Hf4Ru7Si6 (space group Im-3m, No. 229) was studied in DFT (r2SCAN), where its real part of the dielectric constant at a wavelength of 633 nm equals 24 and its absorptive part ε2 of the complex permittivity for 633 nm light equals 17.
Within DFT (r2SCAN), Sc4RhAg3 (space group P4/mmm, No. 123) is found to have a real part of the dielectric constant at a wavelength of 633 nm of -2.5 and an absorptive part ε2 of the complex permittivity for 633 nm light of 6.8.
Ag7Au2In2Sn (space group Imm2, No. 44) was studied in DFT (r2SCAN), where its real part of the dielectric constant at a wavelength of 633 nm equals -13 and its absorptive part ε2 of the complex permittivity for 633 nm light equals 13.
Zr2Ru5SnSi2 (space group P4/mbm, No. 127) was studied in DFT (r2SCAN), where its real part of the dielectric constant at a wavelength of 633 nm equals 15 and its absorptive part ε2 of the complex permittivity for 633 nm light equals 22.
Within DFT (r2SCAN), ZrTaGa2 (space group Pnma, No. 62) is found to have a real part of the dielectric constant at a wavelength of 633 nm of 3.7 and an absorptive part ε2 of the complex permittivity for 633 nm light of 22.
Within DFT (r2SCAN), Hf2Ir2Al (space group Immm, No. 71) is found to have a real part of the dielectric constant at a wavelength of 633 nm of -1.9 and an absorptive part ε2 of the complex permittivity for 633 nm light of 13.
Within DFT (r2SCAN), Zr3AuO (space group Cmcm) is found to have a real part of the dielectric constant at a wavelength of 633 nm of 1.1 and an absorptive part ε2 of the complex permittivity for 633 nm light of 24.
Zr6Zn23Si (space group Fm-3m, No. 225) was studied in DFT (r2SCAN), where its real part of the dielectric constant at a wavelength of 633 nm equals 4.6 and its absorptive part ε2 of the complex permittivity for 633 nm light equals 24.